monoclinic GdO2H2Br in P2_1/m, #11; r2SCAN+rVV10 shifted to the HSE06 gap; refractive index at long wavelengths: 1.89; electronic permittivity: 3.58; refractive index at 589 nm: 1.92; birefringence at long wavelengths: 0.060; birefringence at 589 nm: 0.063; Abbe number: 46
SrNb2F11 in Ibam; DFT-HSE06; sizes of the largest moments within atomic spheres (Nb): 0.24 μB
hexagonal Ru2ZrBa3O9 in P6_3/mmc, #194; DFT-HSE06; calculated band gap: 1.09 eV
SrC2 in C2/m; r2SCAN shifted to the HSE06 gap; refractive index at long wavelengths: 1.85; electronic permittivity: 3.43; refractive index at 589 nm: 1.90; birefringence at long wavelengths: 0.147; birefringence at 589 nm: 0.167; Abbe number: 26
Zr6AlSb2 in P-62m; DFT-r2SCAN; mean Bader charge (Zr): 0.91 e; mean Bader charge (Al): -1.72 e; mean Bader charge (Sb): -1.88 e
tetragonal BiLaO4 in I4_1/a, #88; DFT-HSE06; calculated band gap: 2.73 eV
rhombohedral MnZrB2O6 in R-3, #148; r2SCAN+U; formation energy: -2.92 eV per atom
orthorhombic Al2Ti3Hf3 in Pmmm, #47; DFT-r2SCAN; elastic constant (C44): 88.5 GPa; elastic constant (C55): 99.9 GPa; elastic constant (C66): 77.8 GPa
monoclinic C10H8BrS8 in C2/c, #15; r2SCAN+rVV10; states at the Fermi level: 0.065 per eV per atom
tetragonal VNb2Sb in P4_2/mmc, #131; DFT-r2SCAN; plasma frequency: 1.93 eV; rms Fermi velocity: 2.34 ×10⁵ m/s; resistivity times mean free path: 34.6 ×10⁻¹⁶ Ω m²; lowest plasma frequency: 1.87 eV; highest plasma frequency: 2.05 eV; resistivity times mean free path along best axis: 29.4 ×10⁻¹⁶ Ω m²
orthorhombic GaLa2Ge3 in Fmmm, #69; DFT-r2SCAN; electrons per atom (filled shells, La 5d): 2.1; band centre from the Fermi level (filled shells, La 5d): -2.36 eV; electrons per atom (filled shells, La 4f): 0.2; band centre from the Fermi level (filled shells, La 4f): -1.53 eV; electrons per atom (filled shells, Ga 4s): 1.0; band centre from the Fermi level (filled shells, Ga 4s): -7.19 eV
NbVMn2 in P4/mmm; DFT-r2SCAN; electrons per atom (filled shells, Nb 4d): 4.4; band centre from the Fermi level (filled shells, Nb 4d): -2.44 eV; electrons per atom (filled shells, V 3d): 3.9; band centre from the Fermi level (filled shells, V 3d): -1.89 eV; electrons per atom (filled shells, Mn 3d): 5.8; band centre from the Fermi level (filled shells, Mn 3d): -2.35 eV
tetragonal Ga2CuNiLa in P4/nmm, #129; DFT-r2SCAN; plasma frequency: 4.54 eV; rms Fermi velocity: 4.41 ×10⁵ m/s; resistivity times mean free path: 11.3 ×10⁻¹⁶ Ω m²; lowest plasma frequency: 3.42 eV; highest plasma frequency: 5.01 eV; resistivity times mean free path along best axis: 9.07 ×10⁻¹⁶ Ω m²
La2NiSnO6 in R-3; DFT-HSE06; sizes of the largest moments within atomic spheres (Ni): 1.72 μB
Cr2AlB6 in P6/mmm; DFT-r2SCAN; interband ε2 (0.5 eV): 37; interband ε2 (0.75 eV): 30; interband ε2 (1 eV): 35; interband ε2 (1.25 eV): 36; interband ε2 (1.5 eV): 22; interband ε2 (2 eV): 19
triclinic VCrO3 in P1, #1; r2SCAN+U; electron mass (at 17° from the normal to the ac plane): 4.4 m_e; electron mass (at 4° from a): 13 m_e
orthorhombic NaMoO8P2 in P2_12_12_1, #19; r2SCAN+U; energy above hull: 4 meV/atom; density: 3.30 g/cm³
monoclinic Rh2Ni6W in C2/m, #12; DFT-r2SCAN; nearest neighbours (Ni–Ni): 2.44 Å; nearest neighbours (W–Rh): 2.55 Å
Rb2Sm2US6 in C2/m; r2SCAN+rVV10 (remark: 4f levels left out); calculated band gap: 0.85 eV
Cs3RbPu2Br9 in C2/m; r2SCAN+U; mean Bader charge (Cs): 0.89 e; mean Bader charge (Rb): 0.86 e; mean Bader charge (Pu): 1.73 e; mean Bader charge (Br): -0.78 e
monoclinic Ti3Zn2O8 in C2/m, #12; DFT-r2SCAN; bulk modulus: 157 GPa
tetragonal RaLaCuO5B in P4bm, #100; DFT-r2SCAN; nearest neighbours (B–O): 1.38 Å; nearest neighbours (Cu–O): 1.97 Å; nearest neighbours (La–O): 2.53 Å; nearest neighbours (Ra–O): 2.84 Å
triclinic Ga2ZnSe3S in P1, #1; r2SCAN shifted to the HSE06 gap; refractive index at long wavelengths: 2.51; electronic permittivity: 6.32; refractive index at 589 nm: 2.68; birefringence at long wavelengths: 0.020; birefringence at 589 nm: 0.033; onset of direct absorption at 1 per μm: 2.74 eV
tetragonal NiLaCN in P4/nmm, #129; DFT-r2SCAN; plasma frequency: 3.68 eV; rms Fermi velocity: 4.45 ×10⁵ m/s; resistivity times mean free path: 17.0 ×10⁻¹⁶ Ω m²; lowest plasma frequency: 1.70 eV; highest plasma frequency: 4.35 eV; resistivity times mean free path along best axis: 12.2 ×10⁻¹⁶ Ω m²
orthorhombic Ta5Zr in Cmmm, #65; DFT-r2SCAN; states at Fermi level with spin-orbit coupling: 1.47 per eV per atom; cohesive energy with spin-orbit coupling: 7.10 eV/atom
Ti8Ta2Rh in C2/m; DFT-r2SCAN; nearest neighbours (Ti–Rh): 2.58 Å; nearest neighbours (Ti–Ti): 2.68 Å; nearest neighbours (Ti–Ta): 2.79 Å
cubic IrAlSr2O6 in Fm-3m, #225; DFT-r2SCAN; volume: 11.4 Å³ per atom
Sr3Ta5O15 in P4/mbm; DFT-r2SCAN; electrons per atom (filled shells, Ta 5d): 2.4; band centre from the Fermi level (filled shells, Ta 5d): -7.22 eV; electrons per atom (filled shells, O 2p): 5.0; band centre from the Fermi level (filled shells, O 2p): -5.98 eV
Suzuki-type Li6MgBr8 in Fm-3m; DFT-r2SCAN; field gradient Vzz (Li): 0.00 ×10²¹ V/m²; field gradient Vzz (Mg): 0.00 ×10²¹ V/m²
monoclinic Mg2Si5N8 in Cc, #9; DFT-r2SCAN; gap slope with pressure: 35.2 meV/GPa; calculated gap slope with log volume: -5.80 eV; calculated least direct gap slope with log volume: -6.18 eV; hydrostatic bulk modulus: 165 GPa
BaV10S16 in P-1; DFT-r2SCAN; electrons per atom (filled shells, Ba 5p): 6.0; band centre from the Fermi level (filled shells, Ba 5p): -13.42 eV; electrons per atom (filled shells, V 3d): 3.7; band centre from the Fermi level (filled shells, V 3d): -2.24 eV; electrons per atom (filled shells, S 3p): 4.7; band centre from the Fermi level (filled shells, S 3p): -3.66 eV
BaPd2Bi2 in I4/mmm; r2SCAN+rVV10; volume: 26.8 Å³ per atom